Computed values

Compound & Space group & System & Theory & Remark & Result & experimental value \\
\hline
NbSn2SSe5 & P3m1 & - & rev-vdW-DF2 & doubtful & c-axis lattice parameter 18.23 Å & - \\
Cu4NiSn & C2 & fixed Cu4AuSn cell & HSE12s & - & computed energy band gap 0.00 eV & - \\
LaCuO3 & Ama2 & - & SevenNet-l3i5 (machine-learned potential) & without LO-TO splitting & highest optical phonon frequency at Γ 618 1/cm & - \\
TiNbCu4Al2 & P4/mmm & - & vdW-DF-cx & - & DOS within ~0.4 eV of EF 0.613 states/eV per atom; spin polarization around the Fermi energy 0.92 %; largest atomic spin magnetic moment 0.534 μB & - \\
Ti2Sn & P63/mmc & - & r2SCAN & - & unit-cell parameter a 4.730 Å; c-axis lattice parameter 5.621 Å; ρ 6.540 g/cc; mean nearest-neighbour (NN) spacing 2.757 Å & a = 4.65 Å (hP6) \\
BiSb3S2Se2Te2 & Pm & -1.2% uniaxial strain along [100] & rev-vdW-DF2 & - & strain energy Es 0.744 meV per atom; tension-positive uniaxial stress -0.669 GPa & - \\
Ta2SnSe4 & Imm2 & +3.6% equibiaxial strain in (100) & LDA & - & DOS within ~0.2 eV of EF 0.397 states/eV per atom & - \\
Mg3ZnSTe3 & R3m & - & r2SCAN & doubtful: two programs disagree under PBEsol & c-axis lattice parameter 42.96 Å & - \\